thermal ALD of NiSi on Ni/Si-terminated NiSi(010) (axes b < a < c) from Ni(CH2CHCH2)2, then SiH3Cl, doses: 10 Pa for 2 s then 100 Pa for 10 s, with 5 s purges / a mean-field microkinetic model on r2SCAN+rVV10//rev-vdW-DF2 (worse than guessing on published processes) (remark: this model missed its lab check; growth from the precursor alone may be false; the precursor already loosens a ligand as it lands; the model has no sink for the precursor's carbon, so any that stays limits growth; some by-products' volatility is assumed; saturation is unsure, as dense layers rebuild the surface; no growth of NiSi, with solid SiC favoured; that may be false, as this functional puts deposition too far uphill; a gap in growth may be false, as a full layer can jam in the model) / net growth per cycle (GPC) of Ni at 200 °C 0.038 atoms/nm² / net growth per cycle (GPC) of Si at 200 °C 0.077 atoms/nm²